We ran WC on LaCuO3 (R-3c) (uniaxial strain ∥ [0001]: -3%) and found that its electronic DOS in a window of about ±0.2 eV centered on the Fermi energy is 0.273 states/eV per atom.
We ran DFT-r2SCAN on ordered Sn0.5Ge0.5 (Amm2) (uniaxial strain ∥ [100]: -1.5%) and found that its electronic DOS in a window of about ±0.2 eV centered on the Fermi energy is 0.374 states/eV per atom and its uniaxial tensile stress (negative in compression) is -1.135 GPa.